When the etch step (*Si)2Si(OH)2 + H2O(g) → (*Si)Si(OH)3 + *SiH (H2O breaking the Si-Si back bond; once the site has reacted with 1 H2O) on (2×1) Si(100) with H on every dimer atom, one each (lateral cell area of 1.18 nm²) is calculated with transition-state theory on r2SCAN+rVV10 (remark: this method missed its lab check on barriers), the log10(rate/s⁻¹) per free site, from the gas at 1 Torr and 25 °C is -13.1, the log10(rate/s⁻¹) per free site, from the gas at 1 Torr and 250 °C is -6.9, the log10(rate/s⁻¹) per free site, from the gas at 1 Torr and 600 °C is -3.4, the log10 of the unimolecular rate constant in s⁻¹ at 25 °C, adsorbed state to transition state is -10.0, the log10 of the unimolecular rate constant in s⁻¹ at 250 °C, adsorbed state to transition state is -0.7 and the log10 of the unimolecular rate constant in s⁻¹ at 600 °C, adsorbed state to transition state is 4.2. We ran transition-state theory on RPBE//r2SCAN+rVV10 on the reaction O-Zr(NMe2)3* + NH3 → O-Zr(NH2)(NMe2)2* + HNMe2 (co-reactant's ligand exchange; following O-H* + Zr(NMe2)4 → O-Zr(NMe2)3* + HNMe2; the grafted Zr is bonded to one O and one OH of the surface) on α-cristobalite SiO2(101) with 4.9 single silanols per nm² (1.63 nm² cell) (remark: r2SCAN+rVV10 missed its lab check on barriers; a barrierless path may exist; a lower path may exist) and found that its log10(rate/s⁻¹) per free site from the gas at 1 Torr, 100 °C is -14.8, its log10(rate/s⁻¹) per free site from the gas at 1 Torr, 200 °C is -11.4, its log10(rate/s⁻¹) per free site from the gas at 1 Torr, 300 °C is -9.1 and its log10(rate/s⁻¹) per free site from the gas at 1 Torr, 400 °C is -7.5. We ran transition-state theory on rev-vdW-DF2//r2SCAN+rVV10 on the reaction GeH4(g) + Cl* → GeH3* + HCl(g) (exchange with a surface group; the two bonds swap partners) at a surface Ge atom next to Ge on Cl-covered Si(001)-2×1 (2.36 nm² cell) (remark: not checked against measurements) and found that its log10(rate/s⁻¹) per free site from the gas at 1 Torr, 400 °C is -6.7, its log10(rate/s⁻¹) per free site from the gas at 1 Torr, 600 °C is -4.4, its log10(rate/s⁻¹) per free site from the gas at 1 Torr, 800 °C is -2.9 and its log10(rate/s⁻¹) per free site from the gas at 1 Torr, 1000 °C is -1.9.